Calculated properties

According to r²SCAN, an Al-for-Zn substitution next to a missing Zn atom in sphalerite ZnSe has a lowest energy found at a separation of 5.67 Å relative to the nearest-neighbor pair (charge state -1) of 0.23 eV. At the r²SCAN level, a Mg-for-Al substitution next to a Sc-for-Al substitution in wurtzite AlN shows a lowest energy found at a separation of 4.37 Å relative to the nearest-neighbor pair (charge state -1) of -0.02 eV. According to r²SCAN, a substitutional As atom next to a substitutional Sn atom in diamond (C) (remark: As_C–Sn_C(+1) may not be converged) has a lowest energy found at a separation of 2.52 Å relative to the nearest-neighbor pair (charge state +1) of -2.94 eV, a lowest energy found at a separation of 2.95 Å relative to the nearest-neighbor pair (charge state +1) of -3.23 eV and a lowest energy found at a separation of 3.56 Å relative to the nearest-neighbor pair (charge state +1) of -2.89 eV. At the r²SCAN level, a Ge-for-Ga substitution next to a Ge-for-Ga substitution in beta-Ga₂O₃ in C2/m, #12 shows a lowest energy found at a separation of 4.34 Å relative to the nearest-neighbor pair (charge state +2) of -0.09 eV. At the r²SCAN level, a Si-for-In substitution next to a Zn-for-In substitution in zinc-blende InP in F4̄3m, #216 shows a lowest energy found at a separation of 5.91 Å relative to the nearest-neighbor pair (charge state 0) of 0.05 eV. According to r²SCAN, a W-for-Hf substitution next to an Y-for-Hf substitution in m-HfO₂ has a lowest energy found at a separation of 4.54 Å relative to the nearest-neighbor pair (charge state +1) of 0.29 eV. According to r²SCAN, a Ge-for-Y substitution next to a Zr-for-Y substitution in cubic Y₂O₃ has a lowest energy found at a separation of 5.31 Å relative to the nearest-neighbor pair (charge state +2) of 0.12 eV and a lowest energy found at a separation of 5.35 Å relative to the nearest-neighbor pair (charge state +2) of 0.08 eV. According to r²SCAN, an Ag-for-Zn substitution next to a Li-for-Zn substitution in wurtzite ZnO in P6₃mc, #186 has a lowest energy found at a separation of 4.56 Å relative to the nearest-neighbor pair (charge state -2) of -0.11 eV. At the r²SCAN level, an As-for-N substitution next to an O-for-N substitution in wurtzite GaN in P6₃mc, #186 shows a lowest energy found at a separation of 4.5 Å relative to the nearest-neighbor pair (charge state +1) of 0.09 eV. According to r²SCAN, Ga on Si's site next to Sb on Si's site in diamond cubic Si in Fd-3m has a lowest energy found at a separation of 3.85 Å relative to the nearest-neighbor pair (charge state 0) of 0.31 eV, a lowest energy found at a separation of 4.52 Å relative to the nearest-neighbor pair (charge state 0) of 0.33 eV and a lowest energy found at a separation of 5.45 Å relative to the nearest-neighbor pair (charge state 0) of 0.38 eV. At the r²SCAN level, a C-for-O substitution next to a Ga-for-Zr substitution in monoclinic ZrO₂ shows a lowest energy found at a separation of 3.88 Å relative to the nearest-neighbor pair (charge state -3) of 0.44 eV, a lowest energy found at a separation of 4.05 Å relative to the nearest-neighbor pair (charge state -3) of 0.65 eV, a lowest energy found at a separation of 4.27 Å relative to the nearest-neighbor pair (charge state -3) of 0.40 eV, a lowest energy found at a separation of 4.4 Å relative to the nearest-neighbor pair (charge state -3) of 0.44 eV, a lowest energy found at a separation of 4.47 Å relative to the nearest-neighbor pair (charge state -3) of 0.63 eV and a lowest energy found at a separation of 4.52 Å relative to the nearest-neighbor pair (charge state -3) of 0.48 eV. According to r²SCAN, an In-for-Ga substitution next to a N-for-As substitution in ZB GaAs has a lowest energy found at a separation of 4.7 Å relative to the nearest-neighbor pair (charge state 0) of 0.32 eV. At the r²SCAN level, a B-for-C substitution next to an O-for-C substitution in 4H-SiC shows a lowest energy found at a separation of 4.35 Å relative to the nearest-neighbor pair (charge state +1) of 0.39 eV and a lowest energy found at a separation of 4.36 Å relative to the nearest-neighbor pair (charge state +1) of 0.39 eV.